First-principles data

## bare NiAl(110), ordered monolayer of the phosphonic acid C8H19O3P (R-PO(OH)2 → RPO3* + H2, R = octyl), 4.33 molecules per nm², 1 per cell
optB88-vdW on rev-vdW-DF2 geometries results
remark: this kind of calculation missed its lab check; such changes were mostly too negative; noisy by about 0.05 eV
work function shift ΔΦ on coating: -2.01 eV

## bare Au(111), ordered monolayer of the carboxylic acid C12H25NO2 (R-COOH → RCOO* + ½ H2, R = 11-aminoundecyl), 3.92 molecules per nm², 2 per cell
rev-vdW-DF2 results
remark: this kind of calculation missed its lab check; such changes were mostly too negative; without the herringbone reconstruction
work function shift ΔΦ on coating: -0.42 eV

## monoclinic HfO2(-111), hydroxylated with 2.3 singly coordinated (terminal) OH and 2.3 bridging OH per nm², ordered monolayer of the silanetriol C8H20O3Si (O-H* + R-Si(OH)3 → O-Si(OH)2R* + H2O, R = octyl), 1-molecule cell, 2.29 molecules/nm²
BEEF-vdW on rev-vdW-DF2 geometries results
remark: this kind of calculation missed its lab check; such changes were mostly too negative; the silanes aren't cross-linked; protons moved, so the layer isn't quite the equation's product; includes a rearrangement of the surface
work function change upon coating (vacuum level shift, no band bending): -1.30 eV

## uncoated RuO2(110) substrate, ordered monolayer of the sulfonic acid C8H18O3S (R-SO3H → RSO3* + H*, R = octyl, H* on a surface anion), 1-molecule cell, 2.55 molecules/nm²
optB88-vdW on rev-vdW-DF2 geometries results
remark: this kind of calculation missed its lab check; r2SCAN+rVV10's magnetism here may be an artefact; such changes were mostly too negative; noisy by about 0.05 eV; without spin, though the layer may be magnetic
work function shift ΔΦ on coating: -1.09 eV

## clean wurtzite ZnO(10-10), ordered monolayer of the thiol C11H24S (R-SH → RS* + H*, R = undecyl, H* on a surface anion), 2-molecule cell, 3.98 molecules/nm²
optB88-vdW on rev-vdW-DF2 geometries results
remark: this kind of calculation missed its lab check; such changes were mostly too negative
work function change upon coating (vacuum level shift, no band bending): -0.79 eV

## uncoated AlN(10-10) substrate, ordered monolayer of the carboxylic acid C7H5F9O2 (R-COOH → RCOO* + H*, R = 1H,1H,2H,2H-perfluorohexyl, H* on a surface anion), 1-molecule cell, 3.24 molecules/nm²
BEEF-vdW on rev-vdW-DF2 geometries results
remark: this kind of calculation missed its lab check; such changes were mostly too negative
work function change upon coating (vacuum level shift, no band bending): 0.05 eV

## bare Cu(110), ordered monolayer of the phosphonic acid C10H6F17O3P (R-PO(OH)2 → RPO3H* + ½ H2, R = 1H,1H,2H,2H-perfluorodecyl), 3.19 molecules per nm², 2 per cell
BEEF-vdW on rev-vdW-DF2 geometries results
remark: this kind of calculation missed its lab check; such changes were mostly too negative; a thicker slab binds a little more weakly
work function shift ΔΦ on coating: 0.37 eV

## Si(110), with one H on each top Si atom, ordered monolayer of the alkyne C8H6 (Si-H* + R-C≡CH → Si-CH=CHR*, R = phenyl), 4.79 molecules per nm², 2 per cell
r2SCAN+rVV10 on rev-vdW-DF2 geometries results
remark: this kind of calculation missed its lab check; such changes were mostly too negative
work function change upon coating (vacuum level shift, no band bending): -1.00 eV

## bare tetragonal SrTiO3(001), TiO2-ended, ordered monolayer of the amine C18H39N (R-NH2 → RNH2*, R = octadecyl), 3-molecule cell, 4.95 molecules/nm²
rev-vdW-DF2 results
remark: this kind of calculation missed its lab check; such changes were mostly too negative
work function change upon coating (vacuum level shift, no band bending): -2.68 eV

## Al2O3(1-102) (α phase, clean surface), ordered monolayer of the phosphonic acid C10H6F17O3P (R-PO(OH)2 → RPO3H* + H*, R = 1H,1H,2H,2H-perfluorodecyl, H* on a surface anion), 3-molecule cell, 3.08 molecules/nm²
rev-vdW-DF2 results
remark: this kind of calculation missed its lab check; such changes were mostly too negative; protons moved, so the layer isn't quite the equation's product
work function change upon coating (vacuum level shift, no band bending): 0.70 eV

## clean Rh(111), ordered monolayer of the carboxylic acid C5H10O2 (R-COOH → RCOO* + ½ H2, R = butyl), 2-molecule cell, 4.6 molecules/nm²
rev-vdW-DF2 results
remark: this kind of calculation missed its lab check; such changes were mostly too negative
work function shift ΔΦ on coating: -1.66 eV

## clean rutile SnO2 (110) surface, ordered monolayer of the phosphonic acid C7H9O3P (R-PO(OH)2 → RPO3H* + H*, R = benzyl, H* on a surface anion), 2-molecule cell, 3.11 molecules/nm²
optB88-vdW on rev-vdW-DF2 geometries results
remark: this kind of calculation missed its lab check; sensitive to the slab's thickness; such changes were mostly too negative; a proton has passed between the heads, so the equation gives their average form
work function change upon coating (vacuum level shift, no band bending): -1.54 eV

## clean Co(0001), ordered monolayer of the carboxylic acid C12H24O3 (R-COOH → RCOO* + ½ H2, R = 11-hydroxyundecyl), 2-molecule cell, 5.44 molecules/nm²
BEEF-vdW on rev-vdW-DF2 geometries results
remark: this kind of calculation missed its lab check; such changes were mostly too negative
work function shift ΔΦ on coating: -0.92 eV

## bare WC(0001), ending in W, ordered monolayer of the phosphonic acid C4H11O3P (R-PO(OH)2 → RPO3H* + ½ H2, R = butyl), 2-molecule cell, 3.9 molecules/nm²
rev-vdW-DF2 results
remark: this kind of calculation missed its lab check; such changes were mostly too negative
work function shift ΔΦ on coating: -2.76 eV

## clean Al(111), ordered monolayer of the amine C6H7N (R-NH2 → RNH2*, R = phenyl), 2-molecule cell, 4.84 molecules/nm²
BEEF-vdW on rev-vdW-DF2 geometries results
remark: this kind of calculation missed its lab check; such changes were mostly too negative; a thicker slab binds a little more weakly; not every molecule is bonded to the surface
work function shift ΔΦ on coating: -1.52 eV

## uncoated GaN(10-10) substrate, ordered monolayer of the alcohol C18H38O (R-OH → RO* + H*, R = octadecyl, H* on a surface anion), 1-molecule cell, 3.04 molecules/nm²
BEEF-vdW on rev-vdW-DF2 geometries results
remark: this kind of calculation missed its lab check; such changes were mostly too negative
work function change upon coating (vacuum level shift, no band bending): -0.07 eV